Computed values

Task: estimate the r²SCAN ΔSCF on r²SCAN+rVV10 geometries result for a Ti atom (in C12H30N3Ti; bonded to 3 N, and to O of the surface) of the adsorbed product of the step O-H* + Ti(NEt2)4 → O-Ti(NEt2)3* + HNEt2 on hydroxylated anatase TiO2(001), with 4.7 terminal OH per nm² (coverage 0.78 per nm²) (remark: not checked against measurements; the real surface's full reconstruction is left out; the product may have lower forms; less sure for a transition metal in a compound).
Answer: core-level Ti 2p3/2 binding-energy shift (relative to Ti bonded to 4 N in gaseous Ti(NEt2)4) 0.40 eV, initial-state part of the Ti 2p3/2 shift (relative to Ti bonded to 4 N in gaseous Ti(NEt2)4) 1.11 eV and final-state (screening) part of the Ti 2p3/2 shift (relative to Ti bonded to 4 N in gaseous Ti(NEt2)4) -0.71 eV